At the r2SCAN+rVV10 level, a Mo atom (in ClMoO2; bonded to 2 O and Cl, and to Ge of the surface) of the adsorbed product of the step Ge-H* + MoO2Cl2 → Ge-MoO2Cl* + HCl on hydrogen-passivated Ge(111) surface with one H per outermost Ge atom (adsorbed at a surface density of 0.80 × 10¹⁴ per cm²) (remark: the product may have lower forms) shows a Mo–O bond length of 1.69 angstrom, a Mo–Cl bond length of 2.26 angstrom, a Mo–Ge(surf) bond length of 2.57 angstrom and a vertical position with respect to the top non-H surface atom prior to adsorption of 2.5 angstrom.
According to r2SCAN+rVV10, a surface Mo atom (bonded to O and 10 Mo, and to C of the adsorbate; 1.1 Å below the adsorbate-free surface's top heavy atom) beside intact adsorbed CF2 on Mo(110), with half a layer of O in threefold hollows (2×1) (coverage 0.89 per nm²) has a Mo–O bond length of 2.04 angstrom, a shortest Mo–Mo bond length of 2.66 angstrom, a maximum Mo–Mo bond length of 3.23 angstrom and a Mo(surface)-C(adsorbate) bond distance of 2.11 angstrom.